Crystal; Space group; System; Theory; Remark; Result
hexagonal Ag₄SrCS; No. 187; -; PBE; -; mean density of states in a window of roughly ±0.2 eV centred on E_F 0.226 states/eV per atom
In₂Te₃ (indium(III) telluride); -; two-dimensional crystal; r2SCAN+D3(BJ); -; mean density of states in a window of roughly ±0.2 eV centred on E_F 0.300 states/eV per atom
CsCl-type nickel monoaluminide; -; +2% strain along the [111] axis, no transverse cell relaxation; LDA; -; "mean density of states in a window of roughly ±0.2 eV centred on E_F 0.401 states/eV per atom; average Fermi velocity 7.188 10⁵ m/s; E_strain 5.561 meV/atom; axial stress under uniaxial loading (tensile positive) 7.247 GPa"
half-Heusler DyPtBi; -; (001)-plane biaxial strain: +1%, cell clamped out of plane; PBE; doubtful: the cells may be in different spin or electronic states, so their differences needn't come from the stated change; "mean density of states in a window of roughly ±0.2 eV centred on E_F 2.550 states/eV per atom; average Fermi velocity 0.626 10⁵ m/s; spin polarisation near the Fermi level -90.17 %; maximum local spin moment 4.729 μ_B; E_strain -11.37 meV/atom; mean biaxial stress (tension positive) 1.594 GPa"
Lu; P63/mmc; -; vdW-DF2; -; "mean density of states in a window of roughly ±0.2 eV centred on E_F 1.782 states/eV per atom; average Fermi velocity 2.837 10⁵ m/s"
monoclinic Ti₂PdCoSi₄; No. 6; -; PBEsol; -; mean density of states in a window of roughly ±0.2 eV centred on E_F 0.369 states/eV per atom
rhombohedral ordered CdS₀.₅Se₀.₅; No. 166; cell parameters taken from Sn₂SSe; PBEsol; doubtful; mean density of states in a window of roughly ±0.2 eV centred on E_F 0.153 states/eV per atom
orthorhombic ordered Hf₁.₅Zr₀.₅N; No. 38; at 20 gigapascals; PW91; -; mean density of states in a window of roughly ±0.2 eV centred on E_F 0.436 states/eV per atom
NbWS2Se2; -; sheet, +1.5% biaxial strain in its plane; revPBE; -; "mean density of states in a window of roughly ±0.2 eV centred on E_F 0.499 states/eV per atom; E_strain 5.925 meV/atom; mean in-plane stress (σ_xx + σ_yy)/2 (negative in compression) 1.945 N/m"
tetragonal Fe₃PtCo₂; No. 123; -; PBE; -; "mean density of states in a window of roughly ±0.2 eV centred on E_F 0.736 states/eV per atom; spin polarisation near the Fermi level -57.01 %; maximum local spin moment 2.862 μ_B"
trigonal MgSnAs₂; No. 156; -; PBEsol; -; mean density of states in a window of roughly ±0.2 eV centred on E_F 0.097 states/eV per atom
CoNiB2; Amm2; -1.5% biaxial strain in the (001) plane; PBEsol; -; "mean density of states in a window of roughly ±0.2 eV centred on E_F 0.492 states/eV per atom; average Fermi velocity 3.530 10⁵ m/s; E_strain 5.785 meV/atom"